Q: What does r2SCAN give for Ni3Pt2V3Mn2 (P4/mmm, no. 123) (remark: doubtful)?
A: The elastic constant C13 is 165.5 GPa, the elastic constant C33 is 262.5 GPa, the elastic constant C44 is 112.6 GPa, the largest spin moment on one atom is 3.997 μB, the Poisson's ratio (Hill average) is 0.300 and the longitudinal speed of sound in a polycrystal is 5.253 km/s.

Q: What does r2SCAN give for Mo2CrTaN4 (P-3m1)?
A: The density of states within about 0.2 eV of the Fermi level is 0.446 states/eV per atom, the shear modulus (Hill average) is 223.9 GPa, the Young's modulus (Hill average) is 556.4 GPa, the elastic constant C11 is 621.2 GPa, the elastic constant C12 is 221.2 GPa and the elastic constant C13 is 196.5 GPa.

Q: What does rVV10 give for TaMoCo3Al3 (Pmm2)?
A: The magnetic moment is 0.3 μB/atom.

Q: What does PET-OMat-S (machine-learned potential) give for V2TiWO8 (Cm, no. 8)?
A: The volume is 13 Å³/atom.

Q: What does HSE06 give for scheelite LuNbO4 (I41/a) (+0.8% biaxial strain in the (001) plane)?
A: The volume is 12 Å³/atom.

Q: What does BLYP give for Rh2TaMg (Fm-3m, no. 225)?
A: The density of states within about 0.2 eV of the Fermi level is 0.847 states/eV per atom and the mean Fermi velocity is 2.948 10⁵ m/s.

Q: What does HSE06 give for PbZnAg2Ba (Imm2, no. 44)?
A: The density of states within about 0.2 eV of the Fermi level is 0.329 states/eV per atom.

Q: What does r2SCAN give for PbZrMg2O6 (R3, no. 146)?
A: The elastic constant C33 is 222.2 GPa, the elastic constant C44 is 80.52 GPa, the Poisson's ratio (Hill average) is 0.273, the longitudinal speed of sound in a polycrystal is 6.394 km/s, the transverse speed of sound in a polycrystal is 3.573 km/s and the elastic Debye temperature is 520.8 K.